Computed values

Compound  Space group  System  Method  Remark  Magnetic moment [μB per atom]
Fe2Te  Cmcm, No. 63  cell parameters taken from Ni2Te  rVV10  doubtful  0.02
Mn2LaBaS5  P4/mmm, No. 123  +1.5% biaxial strain parallel to (001)  DFT (LDA)  -  0.74
FeCdC2O6  R-3, No. 148  ferromagnetic order  r2SCAN+rVV10  -  0.40
Gd2CN2O2  P-3m1, No. 164  -  DSH  -  2.00
Mo3VS7Se  P3m1, No. 156  cell parameters taken from TaMo3S7Se  r2SCAN+D3(BJ)  -  0.08
VS2 (vanadium(IV) sulfide)  Fd-3m, No. 227  -  DFT-PBEsol  -  0.07
TaV3S2Se4Te2  P3m1, No. 156  cell parameters taken from W3TaS2Se4Te2  r2SCAN+D3(BJ)  -  0.30
CoW2Ta  Fm-3m, No. 225  -  DFT-HSE06  not the ground state  0.48
Cr3Sr2As2O2  I4/mmm, No. 139  ferromagnetic order  WC  -  0.86
Bi3CoMn  Cmmm, No. 65  -  DFT-r2SCAN  -  0.88
Ni2Co3Mn3  Immm, No. 71  +3% (100) biaxial strain, out-of-plane dimension fixed  DFT-r2SCAN  -  2.00
FeRbO6I  P312, No. 149  external pressure of 5 GPa  LDA+U  doubtful: it relaxed to a cell whose proportions differ from the given one's by over 8%  0.44
CoPd2  I4/mmm  -  r2SCAN+SOC  -  0.90
MnK2Cl4Br2  I4/mmm, No. 139  uniaxial strain ε = -1.2% along [001]  DFT-PBEsol  -  0.33
Na3Mn2BiO6  C2  -  WC  -  0.00
MnLiK2H6  P-3m1, No. 164  -  DFT (LDA)  -  0.20